Simulation summary

## melt-quenched amorphous silicon-carbon-nitrogen-hydrogen (28 at.% Si, 61 at.% C, 5 at.% N and 6 at.% H, ρ = 2.060 g/cm³)
r²SCAN+rVV10 results
remark: a learned potential made the glass
modulus of elasticity in tension: 142 GPa
⟨CN⟩: 3.34
average bond length: 1.746 Å
E_form: 0.376 eV/atom
P: -3.2 GPa

## melt-quenched amorphous N0.5Si0.42O0.08 (ρ = 2.878 g/cm³)
r²SCAN+rVV10 results
remark: a learned potential made the glass
modulus of elasticity in tension: 235 GPa
average bond length: 1.750 Å
E_form: -1.27 eV/atom
P: -7.0 GPa